Calculated properties

1. CdZn3Se3Te (Cm): DFT (PBEsol) directionally averaged hole effective mass (harmonic mean) 0.187 m_e, isotropic shear modulus μ (Hill approximation) 21.95 GPa, Hill-averaged Young's modulus 58.14 GPa, highest Γ-point phonon frequency of the simulation cell 202.1 cm^-1, ν (Hill average) 0.324, longitudinal acoustic velocity (polycrystalline average) 3.892 km/s
2. HfPtSi (F-43m): DFT (r2SCAN) directionally averaged hole effective mass (harmonic mean) 0.401 m_e, isotropic shear modulus μ (Hill approximation) 74.55 GPa, Hill-averaged Young's modulus 196.1 GPa, energy difference ΔE with respect to the Pnma phase 40.65 meV per atom, ν (Hill average) 0.315
3. yttrium silver lead sulfide (YAgPb2S4) (P2/m): hybrid DFT (HSE06) (remark: doubtful) directionally averaged hole effective mass (harmonic mean) 0.440 m_e
4. CsRbCaThSe4 (P2/m): DFT (PBEsol) (remark: doubtful) directionally averaged hole effective mass (harmonic mean) 0.690 m_e
5. SrGaPO (P3m1): TM directionally averaged hole effective mass (harmonic mean) 0.270 m_e
6. LuHAt2 (P63/mmc): r2SCAN+D3(BJ) directionally averaged hole effective mass (harmonic mean) 0.948 m_e
7. Bi3SbIn4O12 (Pm): r2SCAN+D4 (remark: doubtful) directionally averaged hole effective mass (harmonic mean) 3.004 m_e
8. AgSO3 (silver dithionate) (P21/m): mBEEF directionally averaged hole effective mass (harmonic mean) 1.542 m_e
9. Al2In2BiAsSb2 (Fmm2): DFT (r2SCAN) directionally averaged hole effective mass (harmonic mean) 0.089 m_e
10. Ag2CdSiSeTe3 (Cm): DFT-LDA (remark: doubtful: the gap is so narrow that the bands may be inverted) directionally averaged hole effective mass (harmonic mean) 0.269 m_e
11. indium gallium aluminum nitride (InGa3Al2N6) (Pmm2): TASK directionally averaged hole effective mass (harmonic mean) 0.709 m_e
12. AgNa2BiBr6 (R3): PBEsol+D3(BJ) directionally averaged hole effective mass (harmonic mean) 0.838 m_e